Calculated properties

SrLa2InN (P2/m, #10), iron-on-indium substitution, 1/6 substitution / DFT-PBEsol / substitution energy: 2.74 eV
TaW3S2Se6 (Pmm2, #25), tellurium-on-selenium substitution (site 1 of 3), 1/12 substitution / PET-OMat-S (machine-learned potential) (remark: doubtful: it includes the strain energy of another functional's geometry) / substitution energy: 0.73 eV
MgCdZnSe3 (P3m1), I substituting for Se (next to 1 Cd and 3 Mg), 1 in 12 / DFT-r2SCAN / substitution energy: 1.97 eV
Hf2InC (R3m, #160), titanium-on-hafnium substitution (site 1 of 2), 1/14 substitution / DFT-r2SCAN / substitution energy: 0.15 eV
HgSe (P42/mnm, #136), lithium-on-mercury substitution, 1/16 substitution / DFT-PBEsol / substitution energy: -0.81 eV
GeS2 (Fdd2, #43), tungsten-on-germanium substitution (site 2 of 2), 1/12 substitution / DFT (LDA) (remark: doubtful: it includes the strain energy of another functional's geometry) / substitution energy: 0.54 eV
CdO (I4/mcm, #140), chlorine-on-oxygen substitution, 1/16 substitution / DFT-PBEsol / substitution energy: 0.96 eV
Sr3NbTi2O9 (P-3m1, #164), nitrogen-on-oxygen substitution (next to 2 Ti), 1/27 substitution / DFT-r2SCAN / substitution energy: 3.23 eV
TaWMoP3 (R3, #146), vanadium-on-tantalum substitution, 1/4 substitution / r²SCAN+SOC / substitution energy: 0.06 eV
CaLaIr (Pnma, #62), strontium-on-calcium substitution, 1/8 substitution / vdW-DF-C09 (remark: doubtful: it includes the strain energy of another functional's geometry) / substitution energy: 0.10 eV
Zr3IrNi2Zn3 (P-62m, #189), manganese-on-nickel substitution, 1/6 substitution / DFT-r2SCAN / substitution energy: 1.71 eV
tetragonal perovskite SrRuO3 (I4/mcm, #140), germanium-on-oxygen substitution (6-fold site), 1/24 substitution / DFT-HSE06 / substitution energy: 6.00 eV
Sr2Au (I4/mcm, #140), lithium-on-gold substitution, 1/8 substitution / BEEF-vdW (remark: doubtful: it includes the strain energy of another functional's geometry) / substitution energy: 1.65 eV
Heusler TiCo2Al (Fm-3m, #225), iridium-on-cobalt substitution, 1/16 substitution / PET-OMat-S (machine-learned potential) / substitution energy: -0.72 eV
SnPt2Se6, lead-on-tin substitution in a sheet, 1/4 substitution / DFT-r2SCAN / substitution energy: 0.90 eV
CoPSe (P21/c, #14), silicon-on-phosphorus substitution, 1/8 substitution / DFT-r2SCAN / substitution energy: 0.85 eV
Sr2AuGe3 (Fmmm, #69), gallium-on-germanium substitution (site 2 of 2), 1/12 substitution / DFT-PBEsol / substitution energy: 0.02 eV
W3Mo3Pt2 (P4mm), Pd substituting for Pt (next to 4 Mo and 8 W), 1 in 8 / DFT-PBEsol / substitution energy: 0.80 eV
1T-ZrTe2, hafnium-on-zirconium substitution, 1/9 substitution / r²SCAN+D3(BJ) / substitution energy: 0.23 eV
A15 Mo3Si (Pm-3n), Sr substituting for Mo, 1 in 24 / SOGGA / substitution energy: 4.96 eV
Ga4NP2As (Pm, #6), carbon-on-nitrogen substitution, 1/4 substitution / DFT (LDA) (remark: doubtful: it includes the strain energy of another functional's geometry) / substitution energy: 2.05 eV
CaLa2SnN (P2/m, #10), phosphorus-on-nitrogen substitution, 1/6 substitution / DFT-HSE06 / substitution energy: 0.91 eV
BaNi3Ge2 (P63/mmc, #194), indium-on-germanium substitution, 1/12 substitution / PET-OMat-S (machine-learned potential) / substitution energy: 0.91 eV
CsCl-type RuSi (Pm-3m, #221), titanium-on-silicon substitution, 1/16 substitution / DFT-r2SCAN / substitution energy: -1.02 eV